Simulation summary

beta-Ga2O3 (C2/m), Os-for-Ga substitution, charge +1, spin 1, on the Ga site with 6 O at a mean 2.00 Å, about Cs symmetry by HSE06 => combined contribution of all gallium atoms to the net spin magnetisation 0.04 electrons, combined contribution of all oxygen atoms to the net spin magnetisation 0.46 electrons, combined contribution of all osmium atoms to the net spin magnetisation 1.50 electrons
GaN, Mn-for-Ga substitution complexed with a Ga vacancy, spin-2 center in the +1 charge state, symmetry close to C1 by PBEsol on HSE06 geometries (remark: a state with opposed spins is lower; the ground state is unsure) => combined contribution of all gallium atoms to the net spin magnetisation 0.13 electrons, combined contribution of all manganese atoms to the net spin magnetisation 1.75 electrons, combined contribution of all nitrogen atoms to the net spin magnetisation 2.13 electrons